Computed values

HSE06-D3(BJ)//r2SCAN+rVV10 predicts that the reaction C4H11O3Si* + H* → C4H10 + H2O3Si* at a full inhibitor layer of butyltrihydroxysilane (bound by Si(nBu)(OH)3 + NH2* → SiC4H11O3* + NH3; 3.4 per nm²) on amorphous Si3N4 surface with 4.3 NH2 nm⁻² and 4.3 NH nm⁻² (1.16 nm² cell) (remark: r2SCAN+rVV10 missed its lab check on layers' densities and losses; its edge-sharing tetrahedra may be unusually reactive; one patch of a glass that a learned potential made; the slab has a lower form) has an activation energy Ea of 3.16 eV, a ΔE_rxn (adsorbed products) of -0.19 eV, an overall reaction energy to the desorbed, non-interacting products of 0.12 eV and an energy required to desorb the gaseous product of 0.30 eV.
r2SCAN + a Boltzmann-Landauer line model predicts that a polycrystalline fcc Cu interconnect line with no liner (trench twice as deep as wide, 295 K, diffuse walls, grains as long as the conductor is wide) (remark: not checked against measurements; some of the line model's inputs missed their lab checks; the grain boundaries' resistance may not be converged; the grain boundaries' resistance may depend on the cell) has a ρ (W = 8 nm trench) of 9.97 micro-ohm cm, a ρ (W = 10 nm trench) of 8.31 micro-ohm cm, a ρ (W = 15 nm trench) of 6.09 micro-ohm cm, a ρ (W = 20 nm trench) of 4.97 micro-ohm cm and a ρ (W = 50 nm trench) of 2.94 micro-ohm cm.
LC-ωPBE-D3(BJ)/SMD//B3LYP-D4 gives the aqueous cleavage of the Hf-O bond of Hf(OH)3-OY(OH)2(H2O) (a cluster model of doped or mixed HfO2) by HF (3 further explicit waters, etchant at 1 mol/L, a path on which the metal first binds the new group) (remark: this method missed its lab check; the change with temperature is unreliable; the metal has fewer neighbors than in many solids, so may react far more easily than its film; the metal may hold too few waters; ωB97M-V's barriers on metals are below measured ones; forms with a further bridge, which can be much lower, were left out) a log10 of the Eyring rate constant per bond (s⁻¹) at 80 °C and 1 M etchant of 3.5.
rev-vdW-DF2 gives the dissociation of adsorbed SiOH into adsorbed OH and Si on Mo(111) a transition-state O–Si bond length for the bond being broken of 2.38 angstrom, a TS imaginary mode frequency with a frozen slab (absolute value) of 190 cm^-1, a q_Bader(ads) at the TS of -0.78 e and a zero-point energy contribution to the forward activation barrier of -0.04 eV.
r2SCAN+rVV10 predicts that the reaction Si-O + NH3 → Si-NH2 + H-O of one molecule with one Si-O bond in amorphous Si4O5N2 (mean over 3 typical bonds) (remark: barely checked against measurements; a learned potential made the glass; probably about 0.2 eV too low, to judge by coupled cluster on molecules; at some sites the attacked bond doesn't fully break) has an ETS (vs. free gas + empty glass) of 2.25 eV and an Ea (from the molecule's lowest state next to the bond) of 2.24 eV.
r2SCAN predicts that the C_O-H_i complex in monoclinic HfO2 (space group P21/c, no. 14) (charge +1, at a 3-fold site of O, C1 symmetry, local vibrational mode: the 2nd highest of 3, a bend or wag of H across its bond to C) has a Δω_harm (H→D at the defect) of -349.3 cm^-1, a ratio of harmonic wavenumbers before and after replacing the H atom in the defect with deuterium of 1.342, a change in harmonic wavenumber when the defect's carbon-12 atom is replaced by carbon-13 of -2.7 cm^-1 and a harmonic isotopic shift on replacing ¹⁶O with ¹⁸O at a site 1.53 Å from the defect's C of -3.4 cm^-1.
LAK on r2SCAN geometries gives an O atom (bonded to 3 In and 1 Zn; 2.61 Å from the defect) at an O vacancy holding one H (charge +1; as H on metal; the missing O was bonded to 2 In, 1 Ga and 1 Zn; nearest metals Ga at 2.0 Å, In at 2.3 Å, Zn at 2.3 Å, In at 2.4 Å and Zn at 3.3 Å) in InGaZnO4 with an amorphous structure (remark: such values missed their lab check; a learned potential made the glass; the sign means little, as η is near 1) a ¹⁷O C_Q of -1.60 MHz.
HSE06-D3(BJ)//r2SCAN+rVV10 predicts that the reaction H* + H* → H2(g) (recombinative desorption) at neighbouring atoms of two dimers in one row (Si-H and Si-H) on otherwise clean silicon(001)-2×1 with one phosphorus atom bonded to the first atom as its dimer partner (2.36 nm² cell) (remark: not checked against measurements; a bare dimer is flat rather than buckled in some state; its electronic state is in doubt) has an energy change of reaction, final state = separated products of 2.09 eV, a ΔE(ads. products), pre-desorption reaction energy of 2.09 eV and an energy of desorption of the gaseous product of 0.01 eV.